First-principles data

[TM] TaWMo2Se8 (tantalum tungsten molybdenum selenide) [Cm, #8], bismuth on the molybdenum site (site 1 of 2), 1 out of 4 (remark: doubtful: it includes the strain energy of another functional's geometry): energy of substitution = 4.7 eV
[DFT-r2SCAN] W3Co2Rh [P-1]: density ρ = 15.87 g/cm3, nearest-neighbor distance averaged over all atoms = 2.586 angstrom, length of lattice vector a = 5.103 angstrom, b = 5.379 angstrom, lattice parameter c = 6.853 angstrom, mean nearest-neighbour (NN) distance of cobalt for a coordination number of 12 = 2.659 angstrom
[WC] Ni4Au2Sn7 intermetallic [C2/m, #12], (100) facet, 13.2 Å thick film: DOS within ~0.2 eV of EF = 0.465 states/eV per atom
[DFT-r2SCAN] RbCuTe3 (rubidium copper telluride) [C2/c, #15], (001) facet, 11.5 Å thick film: specific surface energy = 0.2 J m-2
[HISS] ZnIn2GeN4 [I-42m, #121], (100) facet, 4.8 Å thick film (remark: doubtful: it includes the strain energy of another functional's geometry): specific surface energy = 2.9 J m-2
[DFT-HSE06] BaMn2Ge2 (barium manganese germanide) [I4/mmm, #139]: magnetization M = 1.6 μ_B/atom
[DFT (LDA)] Pt3Pd2Cu intermetallic [P-3m1, #164], (10-10) facet, 4.7 Å thick film: DOS within ~0.2 eV of EF = 1.599 states/eV per atom
[r2SCAN+D3(BJ)-ATM] ordered Sr0.5Ca0.5Ru2Ga5 [C2/m, #12]: calculated E_gap = 0.0 eV
[DFT-PBEsol] BaCu2O2 [I41/amd], As substituting for O, 1 in 12: energy of substitution = 3.8 eV
[DFT-PBEsol] β-potassium silanide, germanium on the silicon site, 1 out of 8: energy of substitution = 0.0 eV
[DFT-PBEsol] Co2TeO3Cl2, two-dimensional structure: largest on-site spin moment = 2.417 Bohr magnetons
[DFT (LDA)] Sb2Te5, neutral tellurium vacancy defect (3-fold site) in a sheet, calculated in a cell of 35 atoms: IP = 4.8 eV
[LDA (VWN)] ScCl [R-3m], sheet, 1 layer: DOS within ~0.2 eV of EF = 1.847 states/eV per atom
[DFT-HSE06] IrGe2 [Fm-3m], (110) surface, 8.4 Å film: workfunction = 4.8 eV
[MS1] VFeP (vanadium iron phosphide) [Pnma, #62] (remark: doubtful: it includes the strain energy of another functional's geometry): ΔEf = -0.7 eV atom⁻¹
[HSEsol] Ti4Nb4Ir intermetallic [I4/mmm, #139], (110) facet, 13.6 Å thick film: calculated E_gap = 0.0 eV
[PBEsol+DMFT] MoCu3Se4 [P-43m]: largest long-lived d-shell local moment in the paramagnetic state = 0.644 Bohr magnetons, max. d-shell μ_inst = 1.844 Bohr magnetons
[DFT-HSE06] Pt2Au2Cu3 intermetallic [P-1, #2], (100) facet, 8.1 Å thick film: DOS within ~0.2 eV of EF = 0.283 states/eV per atom
[HSE12s] Hf2Ti2SnS10 (hafnium titanium tin sulfide) [C2/m, #12], two-dimensional structure, 1-layer-thick film: calculated direct gap Eg,dir = 1.762 eV, reciprocal of the direction-averaged inverse hole effective mass = 0.315 m0
[DFT-PBEsol] SrMgZn2F8 (strontium magnesium zinc fluoride) [Cmmm, #65]: bulk modulus B0 = 90 GPa
[DFT-HSE06] Fe2Pt3Al intermetallic [Cmmm, #65]: DOS within ~0.4 eV of EF = 0.255 states/eV per atom, spin polarization near the Fermi level = -30.40 %, largest on-site spin moment = 3.470 Bohr magnetons
[SCAN] Ge5Si [P21/m], (010) surface, 8.0 Å film, hydrogen-capped: IP = 4.6 eV
[rev-vdW-DF2] Ge2ZnO2Br2 [P-1, #2]: conduction-band effective mass = 0.44 m0
[optB86b-vdW] Nb2MoZn intermetallic [P4/mmm, #123], (110) facet, 6.9 Å thick film: DOS within ~0.2 eV of EF = 1.021 states/eV per atom